[DFT-LDA] magnesium indium selenide in I-42m, (101) face, t_film = 20.7 Å (remark: doubtful: it includes the strain energy of another functional's geometry): surface energy γ = 0.5 J m-2
[GGA-PBEsol] Ta2Sn in I4/mmm, (100) face, t_film = 8.8 Å: surface energy γ = 2.4 J m-2
[HSE] SrCa2Au3 in P4/mmm, (110) surface, 12.9 Å film (remark: doubtful: it includes the strain energy of another functional's geometry): surface energy γ = 0.6 J m-2
[HISS] YNbAsO in P4/nmm, (100) face, t_film = 7.9 Å (remark: doubtful: it includes the strain energy of another functional's geometry): surface energy γ = 1.6 J m-2
[GAM] BaTiO3 in C2/m, (001) surface, 18.1 Å film (remark: doubtful: it includes the strain energy of another functional's geometry): surface energy γ = 0.6 J m-2
[r²SCAN] Y4ScAg5 in P4/mmm, (110) face, t_film = 9.9 Å: surface energy γ = 1.1 J m-2
[r2SCAN+SOC] Pd3S in Cmcm, (100) face, t_film = 7.3 Å (remark: doubtful: it includes the strain energy of another functional's geometry): surface energy γ = 1.4 J m-2
[rSCAN] BaGaAl in P4/nmm, (100) surface, 11.1 Å film (remark: doubtful: it includes the strain energy of another functional's geometry): surface energy γ = 0.7 J m-2
[HSEsol] La2Pd2Au3 in C2/m, (001) face, t_film = 20.1 Å (remark: doubtful: it includes the strain energy of another functional's geometry): surface energy γ = 1.3 J m-2
[DFT-LDA] MgCd2O3 in Cmc2_1, (100) face, t_film = 15.8 Å (remark: doubtful: it includes the strain energy of another functional's geometry): surface energy γ = 1.1 J m-2
[r²SCAN] Ti2CO in I4_1/amd, (110) face, t_film = 7.5 Å: surface energy γ = 2.9 J m-2
[HSEsol] CaPdCd in Pnma, (001) face, t_film = 8.4 Å (remark: doubtful: it includes the strain energy of another functional's geometry): surface energy γ = 1.0 J m-2
[GGA-PBEsol] In4GaP4As in Imm2, (100) face, t_film = 6.2 Å: surface energy γ = 0.7 J m-2
[HSE] GaNbO4 in P2/c, (001) surface, 12.4 Å film: surface energy γ = 1.3 J m-2
[r2SCAN+rVV10] Pb3Sn2SeTe4 in I4/mmm, (110) face, t_film = 12.6 Å: surface energy γ = 0.3 J m-2
[r²SCAN] AuGaSe2 in I-42m, (101) face, t_film = 15.4 Å: surface energy γ = 0.3 J m-2
[HSE] W6Ag in R-3, (11-20) face, t_film = 11.9 Å (remark: doubtful: it includes the strain energy of another functional's geometry): surface energy γ = 4.4 J m-2
[optB88-vdW] Nb2ZnAl3 in P6_3/mmc, (10-10) face, t_film = 4.4 Å (remark: doubtful: it includes the strain energy of another functional's geometry): surface energy γ = 1.9 J m-2
[PET-MAD-S 1.6 (machine-learned potential)] Mg6RhAg2 in P-3m1, (10-10) surface, 8.0 Å film: surface energy γ = 1.0 J m-2
[PET-MAD-S 1.6 (machine-learned potential)] YZr2N3 in P-3m1, (11-20) face, t_film = 9.8 Å: surface energy γ = 2.6 J m-2
[GGA-PBEsol] VCr in Imma, (110) face, t_film = 4.7 Å: surface energy γ = 3.5 J m-2
[DFT-LDA] Fe2Co3Ga in P-3m1, (10-10) face, t_film = 3.4 Å (remark: doubtful: it includes the strain energy of another functional's geometry): surface energy γ = 3.2 J m-2
[r2SCAN+SOC] Cs2CaF4 in I4/mmm, (001) face, t_film = 7.4 Å: surface energy γ = 0.2 J m-2
[GGA-PBEsol] LaInOSe2 in P4/nmm, (100) face, t_film = 8.2 Å: surface energy γ = 0.5 J m-2
[MACE-MPA-0 (machine-learned potential)] Rb2RuCl4Br2 in I4/mmm, (100) face, t_film = 10.7 Å: surface energy γ = 0.1 J m-2
[HSEsol] CoSn4 in Ccce, (110) face, t_film = 8.2 Å (remark: doubtful: it includes the strain energy of another functional's geometry): surface energy γ = 0.8 J m-2
[r2SCAN+D3(BJ)] R-niobium pentoxide, (010) face, t_film = 3.8 Å (remark: doubtful: it includes the strain energy of another functional's geometry): surface energy γ = 0.8 J m-2
[rev-vdW-DF2] Y6BSe3S2 in C2/m, (010) face, t_film = 17.6 Å (remark: doubtful: it includes the strain energy of another functional's geometry): surface energy γ = 1.1 J m-2
[HISS] SrYCuS3 in P2_1/m, (010) face, t_film = 5.8 Å (remark: doubtful: it includes the strain energy of another functional's geometry): surface energy γ = 1.0 J m-2
[GGA-PBEsol] CaZnPH in P6_3mc, (11-20) face, t_film = 6.0 Å: surface energy γ = 0.8 J m-2
[r²SCAN] Sc3Rh in Pnma, (001) face, t_film = 9.0 Å: surface energy γ = 1.5 J m-2
[HISS] B8 barium oxide, (10-10) face, t_film = 9.7 Å (remark: doubtful: it includes the strain energy of another functional's geometry): surface energy γ = 0.7 J m-2